First-principles data

Crystal, Case, Method, Remark, Result
bare (100) face of TiN, "reaction [C6H5N]H* + Mo(NtBu)2(NMe2)2 → [C6H5N]Mo(NtBu)2(NMe2)* + HNMe2 (Mo(NtBu)2(NMe2)2 = bis(tert-butylimido)bis(dimethylamido)molybdenum) at a full inhibitor layer of aniline (bound by aniline → C6H6N* + ½ H2; 4.5 per nm²), less one molecule per cell,, 1.78 nm² of surface per supercell", r²SCAN+rVV10, an unconfirmed saddle, min of the two reacting H-N distances at the TS 1.27 Å; longer of the two H-N distances involved in the reaction at the transition state 1.30 Å; min of the two reacting Mo-N distances at the TS 2.12 Å; longer of the two Mo-N distances involved in the reaction at the transition state 3.95 Å
amorphous HfO2 film surface with an areal OH density of 6.7/nm², "reaction O-H* + Hf(NMe2)4 → O-Hf(NMe2)3* + HNMe2 (Hf(NMe2)4 = tetrakis(dimethylamido)hafnium) at a full inhibitor layer of bis(dimethylamino)dimethylsilane (bound by SiMe2(NMe2)2 + H* → SiC4H12N* + C2H7N; 1.7 per nm²), 1.19 nm² of surface per supercell", r²SCAN+rVV10, includes a rearrangement of the surface; one patch of a glass that a learned potential made, TS bond length of the reacting H–N pair 1.46 Å; TS bond length of the reacting Hf–O pair 2.19 Å; TS bond length of the reacting O–H pair 1.10 Å; TS bond length of the reacting Hf–N pair 2.30 Å
non-crystalline Si3N4 with 4.3 surface NH2 and 4.3 surface NH per square nanometer, "reaction N-H* + Hf(NEtMe)4 → N-Hf(NEtMe)3* + HNEtMe (Hf(NEtMe)4 = tetrakis(ethylmethylamido)hafnium) at a full inhibitor layer of butanal (bound by butanal → C4H8O*; 0.9 per nm²), 1.16 nm² of surface per supercell", r²SCAN+rVV10, one patch of a glass that a learned potential made; the slab has a lower form, min of the two reacting H-N distances at the TS 1.25 Å; longer of the two H-N distances involved in the reaction at the transition state 1.36 Å; min of the two reacting Hf-N distances at the TS 2.27 Å; longer of the two Hf-N distances involved in the reaction at the transition state 2.50 Å
amorphous SiO2 film surface with an areal OH density of 4.1/nm², "reaction O-H* + Zr(NMe2)4 → O-Zr(NMe2)3* + HNMe2 (Zr(NMe2)4 = tetrakis(dimethylamido)zirconium) at a full inhibitor layer of (dimethylamino)trimethylsilane (bound by SiMe3(NMe2) + H* → SiC3H9* + C2H7N; 2.8 per nm²), 1.45 nm² of surface per supercell", r²SCAN+rVV10, one patch of a glass that a learned potential made; the slab has a lower form, TS bond length of the reacting H–N pair 1.38 Å; TS bond length of the reacting Zr–O pair 3.95 Å; TS bond length of the reacting O–H pair 1.11 Å; TS bond length of the reacting Zr–N pair 2.25 Å
clean (0001) facet of Ru, "reaction [C4H9N]H* + Hf(NMe2)4 → [C4H9N]Hf(NMe2)3* + HNMe2 (Hf(NMe2)4 = tetrakis(dimethylamido)hafnium) at a full inhibitor layer of butylamine (bound by BuNH2 → C4H10N* + ½ H2; 2.5 per nm²), 1.57 nm² of surface per supercell", r²SCAN+rVV10, an unconfirmed saddle, min of the two reacting H-N distances at the TS 1.30 Å; longer of the two H-N distances involved in the reaction at the transition state 1.31 Å; min of the two reacting Hf-N distances at the TS 2.27 Å; longer of the two Hf-N distances involved in the reaction at the transition state 2.30 Å